With OFR2, we obtain for the Mn-Fe compound Mn3Fe2 [P4/mmm, #123] (remark: doubtful) a density of states within about 0.2 eV of the Fermi level of 1.095 states/eV per atom, a spin polarisation near the Fermi level of 68.82 % and a largest spin moment on one atom of 2.285 μB.